DFT results

compound & space group & case & functional & remark & result \\
\hline
CrSi2 & P6222, hexagonal & C40-type, [10-10] tensile loading, transverse and shear stresses relaxed & DFT-r2SCAN & - & stiffness of the softest long-wavelength acoustic wave (at 12.5% tensile strain) 35.0 GPa \\
BaF2 & Fm-3m, cubic & CaF2-type, under uniaxial tensile stress along [110] & DFT-r2SCAN & - & stiffness of the softest long-wavelength acoustic wave (at 12.5% tensile strain) 14.1 GPa; stiffness of the softest long-wavelength acoustic wave (at 15% tensile strain) 9.3 GPa \\
RuO2 & P42/mnm & rutile-type structure, in tension along [100], other stresses relaxed & DFT-r2SCAN & run without spin, though a magnetic state lies lower at the highest stress & stiffness of the softest long-wavelength acoustic wave (at 15% tensile strain) 60.8 GPa \\
CaO & Fm-3m & in shear on (001) along [110], other stresses relaxed & DFT-r2SCAN & - & stiffness of the softest long-wavelength acoustic wave (at 24.5% shear strain) 11.4 GPa \\
HfB2 & P6/mmm, hexagonal & AlB2 structure, under uniaxial tensile stress along [10-10] & DFT-r2SCAN & - & stiffness of the softest long-wavelength acoustic wave (at 10% tensile strain) 41.1 GPa \\